Computed values

| Compound | Case | Method | Remark | Shortest Pb-Se distance (Pb with 5 neighbors) [Å] | Longest Pb-Se distance (Pb with 5 neighbors) [Å] | Shortest Pb-Te distance (Pb with 5 neighbors) [Å] | Longest Pb-Te distance (Pb with 5 neighbors) [Å] |
|---|---|---|---|---|---|---|---|
| SnS-type monolayer of Pb2SeTe (Pb and Se above, Pb and Te below) | optimized from a polar starting geometry | r2SCAN+rVV10 | not checked against measurements | 2.80 | 3.41 | 3.00 | 3.24 |